Simulation summary

orthorhombic FeSe2(001)/palmierite-type Sr3V2O8(0001) interface by r2SCAN+rVV10 -> work of separation 0.649 J/m², shortest distance across 2.04 Å, interface dipole 3.16 eV
film of cubic ZnSe(110) on hexagonal InGaO3(11-20) by r2SCAN+rVV10 with HSE06 band edges -> valence offset (film less substrate) 2.05 eV, conduction offset (film less substrate) 1.10 eV
tetragonal CsAgO(110) covered by cubic MgAg(110) by r2SCAN+rVV10 with HSE06 band edges (remark: this method failed a lab check: a barrier's change between two metals on one substrate) -> electron barrier 0.351 eV, hole barrier 2.38 eV
tetragonal Ba2ZnN2(001)/orthorhombic SrZrO3(010) interface by r2SCAN+rVV10 -> work of separation 2.81 J/m², shortest distance across 2.20 Å, interface dipole -2.83 eV
P63/mmc Hf(0001) on P-3m1 BaMg2Bi2(0001) by r2SCAN+rVV10 with HSE06 band edges (remark: this method failed a lab check: a barrier's change between two metals on one substrate) -> electron barrier -0.0670 eV
Al(001)/Mg-ended KMgF3(001) interface by r2SCAN+rVV10 (remark: this method failed a lab check: a work of adhesion's change between two substrates) -> work of separation 0.350 J/m², work of adhesion (at most twice the metal's surface energy) 0.353 J/m², contact angle 135 degrees
tetragonal Cu2CdSiTe4(001)/tetragonal Cu2HgSiTe4(001) interface by r2SCAN+rVV10 -> work of separation 0.902 J/m², shortest distance across 2.56 Å, interface dipole -0.00620 eV
C2/c SrSiO3(10-1) on P63/mmc Zr2N2S(0001), fit 2 by r2SCAN+rVV10 -> work of separation 0.813 J/m², shortest distance across 2.09 Å, interface dipole -0.766 eV
Cmcm NiB(111) on F-43m AlP(110) by r2SCAN+rVV10 with HSE06 band edges (remark: this method failed a lab check: a barrier's change between two metals on one substrate) -> electron barrier 0.570 eV, hole barrier 1.69 eV
cubic GaP(111)A covered by face-centered cubic Au(111), fit 2 by r2SCAN+rVV10 with HSE06 band edges (remark: this method failed a lab check: a barrier's change between two metals on one substrate) -> electron barrier 1.55 eV, hole barrier 0.660 eV [lab value: Au on GaP: Schottky barrier for electrons = 1.31 eV ((100) face, 300 K, n-type, chemically etched, heated to 120 C in vacuum before metallisation, C-V), Schottky barrier for holes = 0.94 eV (p-type)]
cubic ZrO2(110)/cubic CuBr(110) interface by r2SCAN+rVV10 -> work of separation 0.566 J/m², shortest distance across 1.86 Å, interface dipole -1.42 eV
film of hexagonal SrAgP(0001) on hexagonal WSe2(0001) by r2SCAN+rVV10 with HSE06 band edges -> valence offset (film less substrate) 1.17 eV, conduction offset (film less substrate) 0.702 eV
ditungsten trinitride (Cm) by r2SCAN meta-GGA -> magnetic moment 0.00 μB/atom
orthorhombic MoO3(100)/tetragonal CuGaSe2(110) interface by r2SCAN+rVV10 -> work of separation 0.407 J/m², shortest distance across 1.95 Å, interface dipole 1.30 eV
orthorhombic ScAlO3(110) covered by tetragonal Ni3P(101) by r2SCAN+rVV10 with HSE06 band edges (remark: this method failed a lab check: a barrier's change between two metals on one substrate) -> electron barrier 2.89 eV, hole barrier 3.65 eV
Fm-3m Ag(111) on Fm-3m TbN(100) by r2SCAN+rVV10 -> shortest distance across 2.45 Å, interface dipole 1.61 eV
cubic TiN(100)/rhombohedral KNdS2(10-14) interface by r2SCAN+rVV10 (remark: this method failed a lab check: work of separation) -> work of separation 0.584 J/m²
cubic KHgF3(100) covered by face-centered cubic Al(100) by r2SCAN+rVV10 with HSE06 band edges (remark: this method failed a lab check: a barrier's change between two metals on one substrate) -> electron barrier -0.417 eV, hole barrier 2.58 eV
hexagonal CdS(10-10)/cubic AlAs(111)A interface by r2SCAN+rVV10 -> work of separation 1.22 J/m², shortest distance across 2.24 Å, interface dipole 0.600 eV
TaSi2 on an AlAs(001) substrate by r2SCAN meta-GGA -> interface energy 1.83 J/m²
cubic BaSnO3(110)/tetragonal InGaAs2(112) [zincblende (110)] interface, fit 3 by r2SCAN+rVV10 -> work of separation 1.31 J/m², shortest distance across 1.93 Å, interface dipole -0.582 eV
Pm-3m ScPt3(100) on I4/mmm ZrAl3(001) by r2SCAN+rVV10 -> work of separation 5.88 J/m², shortest distance across 2.52 Å, contact potential 1.00 eV
K0.5Na0.5NbO3/BaTiO3 on K0.5Na0.5NbO3(001) by a dielectric-dependent hybrid + SOC (remark: this method failed a lab check: barrier for electrons) -> electron barrier from the first layer into the second 0.420 eV
Tl on a BAs(110) substrate by r2SCAN meta-GGA -> interface energy 1.10 J/m²